DFT results

- trigonal CaMg2AsSb [P3m1]: GGA-PBEsol bulk modulus K 47 GPa
- monoclinic CrTa4NbC6 [P2/m]: GGA-PBEsol atomic volume 10.6 Å3/atom
- Fe5Co2Ni [Cmm2], +2% uniaxial strain along [100]: GGA-PBEsol atomic volume 10.9 Å3/atom
- trigonal SiSn [P3m1]: r2SCANh theoretical band gap 0.95 eV